DFT results

LAK predicts that CsRbSrSn2S4 (Cm, no. 8) (remark: doubtful: it includes the strain energy of another functional's geometry) has a formation energy referenced to the C2/m phases of Cs2SrSn2S4 and Rb2SrSn2S4 of 3.057 meV/atom. r²SCAN+rVV10 predicts that the (11-20) face of Hf2ZrTiN4 (R-3m, no. 166) (6.3 Å film) has a surface energy σ of 3.20 J m-2. PBEsol gives TaNiGa (I4mm, no. 107) an elastic Debye temperature θD of 350.1 K. r2SCAN gives C incorporated on the N sublattice (CN) (site 3 of 4) in InGa3N4 (R3m, no. 160) (6.25% C) a unit-cell parameter a of 3.265 Å, a unit-cell edge length c of 32.49 Å, an average distance from the dopant site to its 4 nearest neighbors of 2.066 Å and a relative change in volume per atom of 0.413 %. HSE06 gives the (100) face of Ga5PSb4 (Imm2, no. 44) (6.3 Å film) a theoretical band gap of 0.64 eV. PET-MAD-S 1.6 (machine-learned potential) predicts that V4N5 (I4/m, no. 87) has a single-crystal elastic constant C44 of 162.1 GPa, an ω_max(Γ) of the simulation cell of 680.5 1/cm, a Poisson's ratio (Voigt–Reuss–Hill average) of 0.252, a polycrystalline P-wave velocity of 9.300 km s⁻¹, a polycrystalline transverse sound velocity of 5.358 km s⁻¹ and an elastic Debye temperature θD of 851.1 K. PET-OMat-S (machine-learned potential) gives the (110) face of Pb5SSe4 (I4/m, no. 87) (13.6 Å film) a surface energy σ of 0.24 J m-2. OFR2 predicts that RuFeSi (Cmcm, no. 63) has a theoretical band gap of 0.00 eV. PET-OMAD-S (machine-learned potential) predicts that In incorporated on the Y sublattice (InY) (site 3 of 3) in Y5ScN6 (C2/m, no. 12) (1 in 15) has a ΔE_sub of 4.11 eV. LDA predicts that the (100) face of TiPdAu2 (Pmmn, no. 59) (9.4 Å film) has an E_vac − EF of 4.93 eV. r2SCAN predicts that N incorporated on the O sublattice (NO) (next to 1 Fe and 1 Ti) in SrBiFeTiO6 (R3, no. 146) (1 in 24) (remark: not the ground state) has a net μ_spin per cell of 19 μB and a maximum site-projected spin moment of 4.003 μB. PBEsol predicts that a neutral Zn antisite on the vanadium site (Zn_V) in VZn2Ga (P4/mmm, no. 123) (32-atom cell, from the pure elements) has a defect formation enthalpy ΔHf of 1.70 eV. PBEsol+DMFT predicts that the (001) face of Fe8Al2Si (C2/m, no. 12) (5.3 Å film) has a largest screened d-shell local moment in the paramagnetic phase of 2.532 μB and a largest instantaneous d-shell magnetic moment of 2.730 μB. PBEsol gives the (110) face of Y5GaAl4 (P4/mmm, no. 123) (5.0 Å film) an E_vac − EF of 3.13 eV. PBEsol predicts that a neutral Au antisite on the Pd site (AuPd) in Zr4PdAu (P4/mmm, no. 123) (24-atom cell) has an electronic DOS in a window of about ±0.4 eV centered on the Fermi energy of 0.672 states/eV per atom. PET-OMat-S (machine-learned potential) gives a neutral Cd vacancy (VCd) in K6CdTe4 (P63mc, no. 186) (44-atom cell, from the pure elements) a defect formation enthalpy ΔHf of 2.82 eV.